Calculated properties

Compound; Space group; System; Method; Remark; Result
cubic InLi2Pt; F-43m, No. 216; -; r2SCAN with spin–orbit coupling; not checked against measurements; product ρλ of resistivity and mean free path (constant mean free path) 9.71 ×10⁻¹⁶ Ω m²
amorphous Al2O3 surface with an OH density of 7.2 nm⁻²; -; "reaction Mo(CO)6 → Mo(CO)5* + CO at a full inhibitor layer of ethanol (bound by EtOH + OH* → C2H5O* + H2O; 5.4 per nm²), less one molecule per cell,, in-plane cell area 1.11 nm²"; ωB97M-V//r2SCAN+rVV10; "not checked against measurements; one patch of a glass that a learned potential made; the slab has a lower form"; reaction energy (from the separated reactants to the adsorbed products) 1.82 eV
bare W(110) surface; -; "(cyclopentadienyl)tris(dimethylamido)hafnium adsorbed on a full inhibitor layer of CF3COOH (bound by CF3COOH → C2OF3* + O* + ½ H2; 3.4 per nm²), in-plane cell area 1.48 nm²"; transition-state theory on optB88-vdW//r2SCAN+rVV10; "not checked against measurements; the adsorbed precursor is ionized, so this holds only at about one per cell; with estimated vibrations"; "Arrhenius activation energy of molecular desorption (250 °C) 1.42 eV; log10 of the rate constant of molecular desorption in s⁻¹ (150 °C) 2.2; log10 of the rate constant of molecular desorption in s⁻¹ (250 °C) 5.4; log10 of the rate constant of molecular desorption in s⁻¹ (350 °C) 7.6"
In-site-doped InAs (F-43m) with 6.6×10²⁰ Si atoms per cm³ (3.7% of that sublattice); -; neutral dopants in a periodic supercell, lattice constants fixed at the undoped r2SCAN+rVV10 values, without SOC; TASK on r2SCAN geometries; the same calculation in HSE06 missed its lab check; computed change in the band gap on doping (between the host-like band edges) -0.130 eV
fluorine-on-oxygen substitutional defect in amorphous indium-gallium-zinc oxide (In:Ga:Zn molar ratio of 4:2:3); -; at an O site with original bond lengths of 1.92, 1.99 and 2.00 Å (Zn–O) and 2.17 Å (In–O); HSE06; "a learned potential made the glass; not checked against measurements; one site in one model; includes a lasting rearrangement of the glass"; transition level below conduction band (+1/-1) -0.59 eV
bare hexagonal La2O3(0001); -; reaction La* + HCOOH(g) → La(HCOO)* + H* (on O) at a top La atom (originally bonded to 6 O), 1.20 nm² cell; ωB97M-V//r2SCAN+rVV10; not checked against measurements; reaction energy of the ligand's uptake -1.97 eV
non-crystalline Ga2O3; -; reaction Ga-O + H2O → Ga-OH + H-O of one molecule with one Ga-O bond, one bond chosen as representative, 1.82 Å long, coordination 4 O at the attacked Ga and 3 Ga at the leaving O, angles to the bond at that O 119° and 133°; r2SCAN+rVV10; "this method missed its lab check on reaction energies; a learned potential made the glass; other bonds change too; the search is unsure in glasses with a metal; the attacked bond doesn't fully break"; "free energy of reaction (each gas at 1 bar, 25 °C) 0.22 eV; free energy of reaction (each gas at 1 bar, 400 °C) 0.86 eV; free energy of reaction (each gas at 1 bar, 900 °C) 1.68 eV"
monoclinic hafnia; P21/c, No. 14; manganese substituting for hafnium (MnHf), charge +2, spin 5/2, about C1 symmetry, nucleus: Hf with 7 O at 2.02 to 2.29 Å, 3.89 Å from the atom with the most spin; PBEsol on HSE06 geometries; "hardly checked against measurements for such a metal; the isotropic part lacks core polarization"; "isotropic ¹⁷⁷Hf hyperfine coupling a -3.98 MHz; axial ¹⁷⁷Hf hyperfine coupling b (A∥ = a + 2b) 0.15 MHz"